Calculated properties

crystal & symmetry & case & theory & remark & result \\
\hline
trigonal HfSSe & P3m1 & P = 6 GPa & LDA & - & mean atomic volume 20 Å³ per atom \\
tetragonal GaIrSr$_{2}$N & P4/mmm & - & SevenNet-l3i5 (machine-learned potential) & - & lowest optical-branch frequency at the BZ center (negative for an imaginary mode) 42.53 cm⁻¹ \\
hexagonal SnNaAs & P6$_{3}$mc & - & rev-vdW-DF2 & - & bulk modulus 28 GPa \\
SrCaAu2Al2 & P-3m1 & - & HSE06 & - & density of states within about 0.2 eV of the Fermi energy 0.489 states/eV per atom \\
cubic Ag$_{2}$ScY & Fm-3m & - & LDA & - & mean atomic volume 20 Å³ per atom \\
monoclinic MoReTaP$_{3}$ & Cm & - & HSE06 & doubtful: it includes the strain energy of another functional's geometry & formation enthalpy -0.7 eV/atom \\
trigonal MgCa$_{2}$O$_{3}$ & P-3m1 & - & rigid-ion Morse (force field) & without LO-TO splitting & top zone-centre optical mode 626 cm⁻¹ \\
CuHg3Al8 & Pm-3m & - & HSE06 & - & theoretical energy gap 0.0 eV \\
tetragonal SnMnN$_{2}$ & I-42d & - & HSE06 & not the ground state & mean atomic volume 14 Å³ per atom \\
monoclinic AlLiS$_{2}$O$_{8}$ & C2/m & - & PBEsol & - & lowest optical-branch frequency at the BZ center (negative for an imaginary mode) -45.91 cm⁻¹; relative permittivity ε$_{r}$ (electronic contribution, averaged over directions) 2.599; static refractive index n(0) averaged over directions 1.612 \\
TaNbMo2C2 & P3m1 & - & LDA+SOC & doubtful: it includes the strain energy of another functional's geometry & formation enthalpy -0.4 eV/atom \\
WMoC2 & Pmm2 & - & HSE06 & - & formation enthalpy -0.2 eV/atom \\
tetragonal Ti$_{5}$Ta$_{2}$ & I4/mmm & - & r2SCAN & - & formation enthalpy 0.1 eV/atom \\
rhombohedral TlAlK$_{2}$I$_{6}$ & R3 & at the lattice parameters of K$_{2}$ScTlI$_{6}$ & SCAN & - & theoretical energy gap 2.3 eV \\
monoclinic ZnSn$_{2}$PbS$_{4}$ & Cm & - & r2SCAN-L & - & hole effective mass m$_{h}$* harmonically averaged over directions 0.613 m_0 \\
CaSb2O6 & C2/m & - & r2SCAN+D3(BJ)-ATM & - & relative permittivity ε$_{r}$ (electronic contribution, averaged over directions) 3.474; static refractive index n(0) averaged over directions 1.864 \\
molybdenum & - & +3% uniaxial strain parallel to [001] & EAM (force field) & - & E(ε) − E(0) 15.21 meV per atom; uniaxial stress (tension positive) 10.12 GPa \\
tetragonal Tl$_{2}$SBr$_{5}$Cl & I4mm & - & r2SCAN & - & mean atomic volume 30 Å³ per atom \\
monoclinic cobalt(III) phosphate & C2/m & - & HSE06+D3(BJ) & - & mean atomic volume 9 Å³ per atom \\
rhombohedral AgSr$_{2}$O$_{2}$Br & R-3m & - & r2SCAN & - & lowest optical-branch frequency at the BZ center (negative for an imaginary mode) 54.06 cm⁻¹; directionally averaged lattice thermal conductivity κ$_{L}$ at 300 K 4.528 W/m-K; lattice contribution to the thermal conductivity normal to the c axis at 300 K 4.778 W/m-K; lattice thermal conductivity in the c direction at 300 K 4.028 W/m-K; lattice thermal conductivity (κ$_{xx}$ + κ$_{yy}$ + κ$_{zz}$)/3 at 300 K with one isotope per element 4.574 W/m-K \\
tetragonal HZO & P-4m2 & P = 2.5 GPa & Hartree-Fock & - & theoretical energy gap 14.9 eV \\
NiCuIn4 & I422 & - & PBEsol & doubtful & density of states within about 0.2 eV of the Fermi energy 0.439 states/eV per atom \\
tetragonal Li$_2$MnSnSe$_4$ & I$\bar{4}$, #82 & under biaxial strain of -1.5% in the (001) plane & SevenNet-l3i5 (machine-learned potential) & - & max. Γ phonon freq. (computed cell) 321.7 cm⁻¹; E(ε) − E(0) 1.191 meV per atom; mean in-plane normal stress in the tension-positive convention -0.490 GPa \\
In4Al3P6As & Cm & - & PET-MAD-S 1.6 (machine-learned potential) & - & θ$_{D}$ from the mean sound velocity 345.0 K \\